Compound, Space group, System, Functional, Remark, Result, expt.
HfSSe, P3m1, "sheet, 5 layers", PBE+D3(BJ), -, ionization energy 5.7 eV, -
(110)-oriented gamma-Fe surface, -, thickness t = 7.4 Å, SevenNet-0 (machine-learned potential), -, surface energy 1.9 J/m2, "Fe (γ, Fm-3m): mean surface energy = 2.1 J/m² (polycrystal)"
ordered Zr0.25Ti0.75O2, No. 21, "substitutional arsenic on the oxygen site (site 2 of 3), 1/24 substitution", DFT (PBE), -, lattice constant a 5.461 Å; lattice constant b 10.54 Å; lattice constant c 5.486 Å; mean distance from the doped site to its 3 nearest neighbours 2.541 Å; change in volume per atom 5.753 %, -
Au2Ca2Pb, No. 127, "substitutional cadmium on the lead site, 1/6 substitution", DFT-LDA, -, substitution energy 0.2 eV, -
Ge2SeSnTe2, No. 8, "neutral tellurium antisite on the germanium site (site 2 of 2), 24-atom cell, μ_i = μ_i(pure element)", MACE-MPA-0 (machine-learned potential), -, formation energy 0.7 eV, -
wurtzite AlN, P63mc, "O substituting for N, 25% O", AM05, "doubtful: the moment doesn't fit the electron count, so bands are partly filled on this k-mesh", net spin moment of the cell 0.506 μB; largest spin moment on one atom 0.067 μB, -
BiSb3Se3Te3, No. 8, "2D sheet, N = 2 layers", r2SCAN+D3(BJ), -, cleavage energy 0.3 J/m2, -
ordered In0.5Ga0.5Se, No. 160, "2D sheet, N = 3 layers", PBE+D3, doubtful, electron affinity 4.9 eV, -
STe2Zr3, No. 155, -, PET-MAD-S 1.6 (machine-learned potential), -, bulk modulus 104 GPa, -
(111)-oriented AgCo3 surface, No. 221, thickness t = 6.4 Å, DFT (PBE), -, work function 4.9 eV, -
CaSi, -, "slab model of the (001) surface, approximately 10 Å thick, with Ba on the outermost Ca sites", r2SCAN+D4, doubtful, density of states within about 0.2 eV of the Fermi level 0.290 states/eV per atom, -
sudovikovite (PtSe2), -, "neutral native selenium interstitial, biaxially strained by +1.6% in the (0001) plane, cell of 27 atoms", PBE+D3(BJ), -, largest shift of a host atom 1.861 Å, -